Calculated properties

MgBa3O4 (Amm2, #38) by the RPA on formation and cohesion (on r²SCAN's orbitals) => atomisation energy per atom within the random phase approximation (RPA) 4.72 eV atom⁻¹, E_f (RPA) -2.65 eV atom⁻¹
GaSr3N3 (P6_3/m, #176) by the RPA on formation and cohesion (on r²SCAN's orbitals) => atomisation energy per atom within the random phase approximation (RPA) 3.85 eV atom⁻¹, E_f (RPA) -0.758 eV atom⁻¹
Be2TeSe (R3m) by the RPA on formation and cohesion (on r²SCAN's orbitals) => atomisation energy per atom within the random phase approximation (RPA) 3.50 eV atom⁻¹, E_f (RPA) -0.76 eV atom⁻¹
Al3PdLi4 (P-4m2, #115) by the RPA on formation and cohesion (on r²SCAN's orbitals) => atomisation energy per atom within the random phase approximation (RPA) 2.75 eV atom⁻¹, E_f (RPA) -0.38 eV atom⁻¹
Zr6C3O2 (C2/m) by the RPA on formation and cohesion (on r²SCAN's orbitals) => atomisation energy per atom within the random phase approximation (RPA) 7.30 eV atom⁻¹
Sc3Pd4Sn (Im-3m) by the RPA on formation and cohesion (on r²SCAN's orbitals) => atomisation energy per atom within the random phase approximation (RPA) 4.51 eV atom⁻¹
CuMg2InSe4 (Cm) by the RPA on formation and cohesion (on r²SCAN's orbitals) => atomisation energy per atom within the random phase approximation (RPA) 3.25 eV atom⁻¹, E_f (RPA) -1.007 eV atom⁻¹
Li4Ca2MgSi2N6 (C2/m) by the RPA on formation and cohesion (on r²SCAN's orbitals) => atomisation energy per atom within the random phase approximation (RPA) 4.27 eV atom⁻¹, E_f (RPA) -1.08 eV atom⁻¹
Cu4MgY (F-43m, #216) by the RPA on formation and cohesion (on r²SCAN's orbitals) => atomisation energy per atom within the random phase approximation (RPA) 3.34 eV atom⁻¹, E_f (RPA) -0.226 eV atom⁻¹
HfNb3 (Immm) by the RPA on formation and cohesion (on r²SCAN's orbitals) => atomisation energy per atom within the random phase approximation (RPA) 6.76 eV atom⁻¹, E_f (RPA) 0.05 eV atom⁻¹
Cu6Ca2As5 (I4/mmm, #139) by the RPA on formation and cohesion (on r²SCAN's orbitals) => atomisation energy per atom within the random phase approximation (RPA) 3.24 eV atom⁻¹
Sr2OI2 (Ibam, #72) by the RPA on formation and cohesion (on r²SCAN's orbitals) => atomisation energy per atom within the random phase approximation (RPA) 4.00 eV atom⁻¹, E_f (RPA) -2.42 eV atom⁻¹
NaI3O8 (P-4, #81) by the RPA on formation and cohesion (on r²SCAN's orbitals) => atomisation energy per atom within the random phase approximation (RPA) 2.55 eV atom⁻¹, E_f (RPA) -0.53 eV atom⁻¹
SnGe7 (P-43m) by the RPA on formation and cohesion (on r²SCAN's orbitals) => atomisation energy per atom within the random phase approximation (RPA) 3.76 eV atom⁻¹
Zn5TeSe4 (I-4m2) by the RPA on formation and cohesion (on r²SCAN's orbitals) => atomisation energy per atom within the random phase approximation (RPA) 2.55 eV atom⁻¹, E_f (RPA) -0.83 eV atom⁻¹
Bi2TlNa (P4/mmm, #123) by the RPA on formation and cohesion (on r²SCAN's orbitals) => atomisation energy per atom within the random phase approximation (RPA) 2.27 eV atom⁻¹, E_f (RPA) -0.20 eV atom⁻¹
CuBe4Al (F-43m) by the RPA on formation and cohesion (on r²SCAN's orbitals) => atomisation energy per atom within the random phase approximation (RPA) 3.28 eV atom⁻¹, E_f (RPA) -0.072 eV atom⁻¹
Ta2Sr3O7 (I4/mmm, #139) by the RPA on formation and cohesion (on r²SCAN's orbitals) => atomisation energy per atom within the random phase approximation (RPA) 6.23 eV atom⁻¹, E_f (RPA) -3.07 eV atom⁻¹
Ti2N (P-31m) by the RPA on formation and cohesion (on r²SCAN's orbitals) => atomisation energy per atom within the random phase approximation (RPA) 5.91 eV atom⁻¹
Mg2BaSb2 (P-3m1, #164) by the RPA on formation and cohesion (on r²SCAN's orbitals) => atomisation energy per atom within the random phase approximation (RPA) 2.97 eV atom⁻¹, E_f (RPA) -0.97 eV atom⁻¹
Ag3PS4 (Pmn2_1, #31) by the RPA on formation and cohesion (on r²SCAN's orbitals) => atomisation energy per atom within the random phase approximation (RPA) 3.05 eV atom⁻¹, E_f (RPA) -0.23 eV atom⁻¹
HfOsGe (P-62m) by the RPA on formation and cohesion (on r²SCAN's orbitals) => atomisation energy per atom within the random phase approximation (RPA) 6.89 eV atom⁻¹, E_f (RPA) -0.598 eV atom⁻¹
B20 CoSi (P213) by the RPA on formation and cohesion (on r²SCAN's orbitals) => atomisation energy per atom within the random phase approximation (RPA) 4.81 eV atom⁻¹
NiAs-type IrSb by the RPA on formation and cohesion (on r²SCAN's orbitals) => atomisation energy per atom within the random phase approximation (RPA) 5.23 eV atom⁻¹, E_f (RPA) -0.24 eV atom⁻¹
Be3Fe (Pm-3m, #221) by the RPA on formation and cohesion (on r²SCAN's orbitals) => atomisation energy per atom within the random phase approximation (RPA) 3.57 eV atom⁻¹, E_f (RPA) -0.119 eV atom⁻¹
Al8Pd4Y (I4/mmm, #139) by the RPA on formation and cohesion (on r²SCAN's orbitals) => atomisation energy per atom within the random phase approximation (RPA) 4.17 eV atom⁻¹, E_f (RPA) -0.757 eV atom⁻¹
double perovskite TaAlSr2O6 (Fm-3m, #225) by the RPA on formation and cohesion (on r²SCAN's orbitals) => atomisation energy per atom within the random phase approximation (RPA) 6.30 eV atom⁻¹, E_f (RPA) -3.40 eV atom⁻¹
CoRaF6 (R-3m, #166) by the RPA on formation and cohesion (on r²SCAN's orbitals) => atomisation energy per atom within the random phase approximation (RPA) 3.87 eV atom⁻¹
ZnSc2S (Cmcm, #63) by the RPA on formation and cohesion (on r²SCAN's orbitals) => atomisation energy per atom within the random phase approximation (RPA) 4.11 eV atom⁻¹, E_f (RPA) -1.18 eV atom⁻¹
RaSi (Cmcm, #63) by the RPA on formation and cohesion (on r²SCAN's orbitals) => atomisation energy per atom within the random phase approximation (RPA) 3.24 eV atom⁻¹, E_f (RPA) -0.316 eV atom⁻¹
AsTeSe2 (P1, #1) by the RPA on formation and cohesion (on r²SCAN's orbitals) => atomisation energy per atom within the random phase approximation (RPA) 2.47 eV atom⁻¹
PdFeSr2O6 (R-3, #148) by the RPA on formation and cohesion (on r²SCAN's orbitals) => atomisation energy per atom within the random phase approximation (RPA) 4.41 eV atom⁻¹, E_f (RPA) -1.85 eV atom⁻¹